First-principles data

We ran PET-MAD-S 1.6 (machine-learned potential) on the (100) surface of Ti3AuAl2 in Cmmm (7.8 Å film) and found that its surface energy per unit area is 1.9 J m-2.
When B at the Se position in a sheet of ordered PdTeSe0.5S0.5 (sublattice concentration 1/4) is calculated with optB88-vdW (remark: doubtful: it includes the strain energy of another functional's geometry), the ΔE_sub is 2.5 eV.
We ran optB88-vdW on a neutral vacancy on the Se sublattice (site 2 of 4) in Pt2SnHfSe8 in C2/m (24-site supercell) and found that its density of electronic states g(E) within roughly 0.4 eV on either side of the Fermi level is 0.282 states/eV per atom.
We ran GGA-PBEsol on Zn4SSe2Te in R3m and found that its direction-averaged hole mass m_h (harmonic mean) is 0.227 mₑ, its polycrystalline shear modulus in the Voigt-Reuss-Hill approximation is 28.27 GPa, its VRH Young's modulus is 73.71 GPa, its single-crystal elastic constant C11 is 106.5 GPa and its single-crystal elastic constant C12 is 42.50 GPa.
When the NaBC(11-20) surface in P63/mmc (slab thickness = 5.6 Å) is calculated with optB88-vdW, the IP is 2.8 eV.
When a neutral Nb-on-W antisite defect (next to 2 Nb, 2 Ta and 4 W) in ordered Ta0.6Nb0.4W in P2/m (40-site supercell) is calculated with r²SCAN, the average outward displacement of the defect's nearest neighbors is 0.023 Å and the maximum host-atom displacement Δr_max is 0.030 Å.
We ran HSE on the (100) surface of BeAg2SnS4 in I-42m (13.1 Å film) and found that its conduction band minimum below the vacuum level is 4.3 eV.
When ordered ZnTe0.375Se0.625 in Cm is calculated with LDA (remark: doubtful: it includes the strain energy of another functional's geometry), the formation energy from the elements is -0.4 eV/atom.
We ran GGA-PBEsol on NiY2P in Amm2 (remark: without LO-TO splitting) and found that its top zone-centre optical mode is 287 1/cm.
We ran r²SCAN on Cu substituting for Pt in PtSbTe in P213 (1 in 8) and found that its ΔE_sub is 1.0 eV.
When Ag10ScMg in Imm2 is calculated with GGA-PBEsol, the formation energy from the elements is -0.1 eV/atom.
We ran r²SCAN on the ZnNi5Pt6(001) surface in Immm (slab thickness = 11.4 Å) and found that its density of electronic states g(E) within roughly 0.2 eV on either side of the Fermi level is 0.978 states/eV per atom, its spin polarization near the Fermi level is -57.50 % and its largest local magnetic moment (spin contribution) is 1.075 μB.
When Rh at the Fe position in L12 Pt3Fe (sublattice concentration 1/8) is calculated with AM05 (remark: not the ground state; doubtful: it includes the strain energy of another functional's geometry), the ΔE_sub is 0.4 eV.
We ran GGA-PBEsol on the (10-11) surface of Pd7Ag2 in P-31m (10.6 Å film) and found that its density of electronic states g(E) within roughly 0.2 eV on either side of the Fermi level is 1.512 states/eV per atom.
We ran r²SCAN on a neutral Mg interstitial in Mg2Ag5Cu in Pbam (32-atom cell) and found that its density of electronic states g(E) within roughly 0.4 eV on either side of the Fermi level is 0.261 states/eV per atom.
We ran LDA on the Pd3Ir(100) surface in I4/mmm (slab thickness = 7.8 Å) and found that its density of electronic states g(E) within roughly 0.2 eV on either side of the Fermi level is 1.593 states/eV per atom.